r2SCAN+U gives VO2 (P-1) a nearest neighbours (V–O) of 1.72 Å.
r2SCAN+rVV10 predicts that monoclinic Ge₃SeS₂ (#11) has a nearest neighbours (Ge–S) of 2.44 Å and a nearest neighbours (Ge–Se) of 2.53 Å.
DFT (r2SCAN) gives orthorhombic Li₂B₃O₄F₃ (#19) a nearest neighbours (B–O) of 1.36 Å, a nearest neighbours (B–F) of 1.43 Å and a nearest neighbours (Li–F) of 1.84 Å.
r2SCAN+rVV10 gives AlSb (F-43m) a nearest neighbours (Al–Sb) of 2.67 Å.
DFT (r2SCAN) gives orthorhombic BiScO₄ (#65) a nearest neighbours (Bi–O) of 2.06 Å and a nearest neighbours (Sc–O) of 2.10 Å.
DFT (r2SCAN) predicts that monoclinic BaF₄ (#11) has a nearest neighbours (F–F) of 1.60 Å and a nearest neighbours (Ba–F) of 2.67 Å.
DFT (r2SCAN) predicts that RuTeSe (P213) has a nearest neighbours (Ru–Se) of 2.55 Å and a nearest neighbours (Ru–Te) of 2.61 Å.
r2SCAN+rVV10 gives triclinic BiAs₂S₄ (#1) a nearest neighbours (As–S) of 2.19 Å and a nearest neighbours (Bi–S) of 2.60 Å.